r²SCAN run on rhodium palladium antimonide (Rh2PdSb) in P4/mmm, tetragonal finished: CIELAB lightness L* = 84, a* value = 1, b* = 1, CIELAB chroma = 2
r²SCAN run on lithium yttrium magnesium chloride (LiYMgCl6) in P-31c, trigonal finished: E(VB) − E(VB−1) = 0.04 eV
r²SCAN run on scandium americium tantalum oxide (ScAm2TaO7) in Imma, orthorhombic finished: calculated smallest direct gap = 0.33 eV, calculated band gap including spin-orbit coupling = 0.29 eV
r²SCAN run on intermetallic NiCu3Au2 in Cmmm, orthorhombic finished: average Bader volume per Ni atom = 11.8 Å³, average Bader volume per Cu atom = 11.0 Å³, average Bader volume per Au atom = 17.6 Å³
r2SCAN+rVV10 shifted to the HSE06 gap run on BaSeS in Cccm, orthorhombic finished: refractive index along the a axis at 589 nm = 2.84, refractive index at 589 nm for light polarized along b = 7.37, refractive index nc at 589 nm = 2.23
r²SCAN run on intermetallic Y3MgIr2 in P4/mmm, tetragonal finished: interband imaginary permittivity ε″ at 3 eV = 9.5, interband imaginary permittivity ε″ at 5 eV = 10
r²SCAN run on Pd6CuIn5 in Immm finished: unscreened intraband plasma energy = 6.99 eV, unscreened plasma energy (minimum over polarisation directions) = 6.63 eV, first (lowest) plasmon energy = 11.80 eV, plasmonic figure of merit −ε′/ε″ at 633 nm = 1.2, solar absorptance at zero transmittance = 28 %, daylight transmission at 10 nm thickness = 55 %
r2SCAN+rVV10 run on C14H20Cl2N2Na2O7S2 in C2, monoclinic finished: per-atom electron population of the occupied H(1s) states = 0.6, centre of gravity of the occupied H 1s states with respect to the top of the valence band = -5.48 eV, per-atom electron population of the occupied S(3p) states = 1.5, centre of gravity of the occupied S 3p states with respect to the top of the valence band = -6.95 eV, per-atom electron population of the occupied Cl(3p) states = 4.9, centre of gravity of the occupied Cl 3p states with respect to the top of the valence band = -2.99 eV